Computed values

crystal, space group, case, method, DOS within ~0.4 eV of E_F [states/eV per atom]
VNi2Si3, "R3m, No. 160", -, r²SCAN, 0.502
Mg2ScCu, "P4mm, No. 99", "neutral vacant Cu site (VCu), cell size N_atoms = 32", GGA-PBEsol, 0.721
Nb3Cr, "Fm-3m, No. 225", -, r²SCAN-L, 1.258
ScRuPtSn, I-4m2, "neutral Sc-on-Sn antisite, 32-atom cell", HSE, 0.214